Compound  Space group  Method  Result
SrCu2(BO3)2  I-42m  r²SCAN  hole effective mass in the ab plane 3.5 mₑ
FrAgPaSe3  Cmcm  r2SCAN+rVV10  me*[100] 3.2 mₑ; electron effective mass along c 16 mₑ; electron effective mass along b 36 mₑ
Ru2Si3  Pbcn  r2SCAN shifted to the HSE06 gap  theoretical E_onset − Eg 0.68 eV; direct optical absorption onset E_onset at 10 μm⁻¹ 2.09 eV; direct contribution to the absorption coefficient at 589 nm 12 per μm; ideal solar cell efficiency for a 0.5 μm thick absorber with direct absorption only 16.0 %
SrCa2Sn3Te6  C2/m  r2SCAN+rVV10  slope of Eg versus pressure -20.9 meV/GPa; theoretical band gap volume deformation potential 0.88 eV; theoretical slope of the minimum direct gap vs. ln(V/V0) 0.88 eV; bulk modulus B 42.0 GPa
La2CuSe  Cmcm  r2SCAN+rVV10  real dielectric function ε1(633 nm) -1.9; dielectric loss factor ε″ at 633 nm wavelength 5.6
Sr11InP9  Iba2  r2SCAN+rVV10  ⟨q_Bader⟩(Sr) 1.39 e; ⟨q_Bader⟩(In) 0.58 e; ⟨q_Bader⟩(P) -1.76 e
Nb4Co5As5  I-4  r²SCAN  bulk/shear modulus ratio 1.93; P-wave velocity VP 6.08 km/s; transverse acoustic velocity 3.36 km/s; Debye velocity 3.75 km/s; T_Debye 444 K; lower limit of lattice thermal conductivity 1.1 W/mK
Sr2Ag2Al  Fdd2  r²SCAN  reflectivity at 450 nm 64 %; reflectivity at 550 nm 68 %; reflectivity at 633 nm 70 %; reflectivity at 650 nm 71 %
Ag6RuCl12  R-3  r2SCAN+rVV10  μ_0M_s 0.054 T; DOS spin polarization at EF 29 %
PbMgNiF6  P-31c  r2SCAN+U shifted to the HSE06 gap  direct optical absorption onset E_onset at 1 μm⁻¹ 6.09 eV; theoretical E_onset − Eg 0.10 eV; direct optical absorption onset E_onset at 10 μm⁻¹ 6.83 eV; direct contribution to the absorption coefficient at 589 nm 0.00 per μm; ideal solar cell efficiency for a 0.5 μm thick absorber with direct absorption only 0.0 %
Y2SnGe2  Cmmm  HSE06  theoretical E_gap 0.00 eV
C24H30O18P6Tb2  P-1  r2SCAN+rVV10  effective hole mass along a direction 3 degrees from the crystallographic b axis 2.1 mₑ; hole effective mass at 19° from the c* axis 30 mₑ; hole mass 27° off [1−11] 40 mₑ